Computed values

We ran LAK on r2SCAN geometries on W-doped MgZnO2 (Pmc2₁), 12.5% W_Mg, 2.6×10²¹ cm⁻³ (ordered alloy, periodic array of neutral dopants, at the undoped r2SCAN lattice, no spin-orbit coupling) (remark: not checked against measurements; the host is distorted throughout the cell) and found that its mean energy of the majority-spin W d level in the conduction band (above the valence band edge) is 5.03 eV, its bottom of the majority-spin W d level in the conduction band (above the valence band edge) is 4.54 eV, its top of the majority-spin W d level in the conduction band (above the valence band edge) is 6.34 eV, its filling of the majority-spin W d level in the conduction band is 0.0 % and its share on W of the majority-spin W d level in the conduction band is 53 %.